Calculations on Pt5RhNb6 in Immm with r²SCAN yield a nearest neighbours (Nb–Nb) of 2.80 Å, a nearest neighbours (Pt–Pt) of 2.80 Å and a nearest neighbours (Rh–Pt) of 2.81 Å.

Calculations on SnRh4Sc3 in R-3m with r²SCAN yield an energy of formation of -0.99 eV per atom.

Calculations on beta-CdAu with r²SCAN yield a colour CIELAB (L*) of 92, a colour CIELAB (a*) of -3, a colour CIELAB (b*) of -2 and a colour CIELAB (C*) of 4.

With HSE, we obtain for PdCsI2Br6 in C2 a sizes of the largest moments within atomic spheres (Pd) of 0.51 μB and a sizes of the largest moments within atomic spheres (Br) of 0.13 μB.

With r²SCAN, we obtain for Na3POSe3 in Cmc2_1 an electrons per atom (filled shells, P 3p) of 1.7, a band centre from the valence band top (filled shells, P 3p) of -4.90 eV, an electrons per atom (filled shells, O 2p) of 5.0, a band centre from the valence band top (filled shells, O 2p) of -3.97 eV, an electrons per atom (filled shells, Se 4p) of 4.8 and a band centre from the valence band top (filled shells, Se 4p) of -1.42 eV.

With r2SCAN+U, we obtain for KCoPO4·H2O in Pc a distance to the next valence band of its spin of 0.04 eV.

With r²SCAN, we obtain for Pd4SrP2 in Cmmm a field gradient Vzz (Sr) of -3.80 ×10²¹ V/m², a field gradient's asymmetry (Sr) of 0.25, a quadrupole coupling size (Sr) of 28.0 MHz, a highest NQR line (Sr) of 4.65 MHz, a field gradient Vzz (P) of 6.96 ×10²¹ V/m² and a field gradient's asymmetry (P) of 0.10.

With r2SCAN+rVV10, we obtain for TcTlLiBr6 in P-31c a hole mass (in the ab plane) of 0.75 m_e and a hole mass (along c) of 0.55 m_e.

With r²SCAN, we obtain for AlCuIrMg in F-43m a colour CIELAB (L*) of 80, a colour CIELAB (a*) of 7, a colour CIELAB (b*) of 15 and a colour CIELAB (C*) of 17.

Calculations on In2BeSe4 in I-4 with r2SCAN+rVV10 yield a hole mass (in the ab plane) of 0.60 m_e and a hole mass (along c) of 0.82 m_e.

Calculations on IrVTaTi in F-43m with r²SCAN (remark: metallic, and in good metals electrons carry most of the heat) yield a bulk over shear modulus of 2.24, a longitudinal sound speed of 5.17 km/s, a transverse sound speed of 2.74 km/s, a mean sound speed of 3.06 km/s, a Debye temperature of 367 K and a minimum lattice thermal conductivity of 0.96 W/(m K).

With r²SCAN, we obtain for Ta2WB2 in P4/mbm an elastic constant (C11) of 626 GPa, an elastic constant (C12) of 128 GPa, an elastic constant (C13) of 175 GPa, an elastic constant (C33) of 548 GPa, an elastic constant (C44) of 242 GPa and an elastic constant (C66) of 200 GPa.

Calculations on Rh2SrP4 in I4/mmm with r²SCAN yield an electrons per atom (filled shells, Rh 4d) of 8.3, a band centre from the Fermi level (filled shells, Rh 4d) of -3.51 eV, an electrons per atom (filled shells, P 3p) of 3.5 and a band centre from the Fermi level (filled shells, P 3p) of -5.00 eV.

Calculations on CuTl2Cl3F in Immm with r2SCAN+U yield an electrons per atom (filled shells, Tl 6s) of 1.9, a band centre from the valence band top (filled shells, Tl 6s) of -3.23 eV, an electrons per atom (filled shells, Tl 6p) of 0.6, a band centre from the valence band top (filled shells, Tl 6p) of -2.53 eV, an electrons per atom (filled shells, Cu 3d) of 9.2 and a band centre from the valence band top (filled shells, Cu 3d) of -3.92 eV.

Calculations on NiSiP2 in P-4m2 with r²SCAN yield an elastic constant (C11) of 181 GPa, an elastic constant (C12) of 57.0 GPa, an elastic constant (C13) of 101 GPa, an elastic constant (C33) of 195 GPa, an elastic constant (C44) of 56.8 GPa and an elastic constant (C66) of 30.6 GPa.

With r2SCAN+U, we obtain for Li4MnWO6 in C2 a magnetisation of 0.52 T.